When Ba2SrZn2 in P-3m1, no. 164 is calculated with r²SCAN, the density is 4.285 g/cm³, the mean distance to the nearest neighbour is 3.305 Å, the lattice constant a is 5.592 Å, the lattice constant c is 7.055 Å and the mean distance from the Zn site to its 11 nearest neighbours is 3.542 Å.